First-principles data

β-TaNO in P21/c; r²SCAN (remark: doubtful: two programs disagree under PBEsol); mean distance to the nearest neighbour: 2.022 Å
Ti2V3Pd in R-3m; MACE-MPA-0 (machine-learned potential); lowest optical phonon at the zone centre (negative if imaginary): 112.9 cm⁻¹
ZnCd3In2P2N8 in P1; r²SCAN; hole mass (harmonic mean over directions): 1.076 m_e; highest zone-centre vibration of the computed cell: 930.5 cm⁻¹; energy of mixing from Zn2InPN4 and Cd2InPN4 in the Pmn21 structure: 13.39 meV/atom
Zr3SSeTe4 in P3m1; BEEF-vdW; formation energy: -1.07 eV/atom